First-principles data

A P_i center in cubic BAs (defects of charge +1 at 1 × 10²⁰ cm⁻³, no scattering by free electrons or holes) was studied in PBEsol (partly with r2SCAN force constants) + T-matrix and Boltzmann transport (remark: the same calculation in r2SCAN missed its lab check on dopants that give free carriers; from a small supercell, whose images affect the defect strongly), where its 300 K lattice thermal conductivity with phonon MFPs boundary-limited to 20 nm equals 16.0 W/mK, its 300 K lattice thermal conductivity with phonon MFPs boundary-limited to 100 nm equals 35.2 W/mK and its 300 K lattice thermal conductivity with phonon MFPs boundary-limited to 1000 nm equals 53.5 W/mK.
Within HSE06 (partly with r2SCAN force constants) + T-matrix and Boltzmann transport, As on O's site in ZnInGaO4 (R3m) (ordered model, (1 Ga + 3 Zn)-coordinated O site, charge -1, no free-carrier scattering, 1e20 defects/cm³, averaged over directions) (remark: the same calculation in r2SCAN missed its lab check on dopants that give free carriers; the defect's scattering is probably a little low; the change in the bonds probably reaches beyond the atoms calculated; the real, disordered material conducts heat much less well) is found to have a κL (300 K, defect IFC perturbation only) of 18.7 W/mK.
A Ta_C center in 4H-SiC (4H, C(k) site, q = +3, off-center Ta (vacancy-interstitial-like), no phonon-carrier scattering, orientational average) was studied in PBEsol (partly with r2SCAN force constants) + T-matrix and Boltzmann transport (remark: the same calculation in r2SCAN missed its lab check on dopants that give free carriers; the defect's scattering is probably a little low; from a small supercell, whose images affect the defect strongly), where its lattice heat conductivity for 1 × 10¹⁷ defects per cubic centimetre at 300 K equals 415 W/mK, its lattice thermal conductivity at 300 K for a defect concentration of 1 × 10¹⁸ cm⁻³ equals 361 W/mK, its lattice thermal conductivity (LTC) with 1 × 10^19 defects/cm^3 at T = 300 K equals 228 W/mK and its κ_latt(300 K) at a defect concentration of 1×10²⁰ cm⁻³ equals 87.3 W/mK.